PBEsol predicts that ordered GaP0.8Sb0.2 in Cm has a transverse speed of sound in a polycrystal of 3.213 km/s and an elastic Debye temperature of 381.2 K. vdW-DF2 gives the (10-11) surface of Pd2Ni3 in R-3m (4.5 Å film) (remark: doubtful: it includes the strain energy of another functional's geometry) a surface energy of 1.2 J/m2. r2SCAN gives a Mo dopant on a Pt site in PtS (platinum sulfide) in P42/mmc (1-in-16 replacement) (remark: doubtful: the cell's symmetry or starting geometry may have kept it from a lower structure) a substitution energy of 2.4 eV. HISS gives the (110) surface of Cu2ZrS3 in C2/m (10.9 Å film) an ionization potential of 6.4 eV.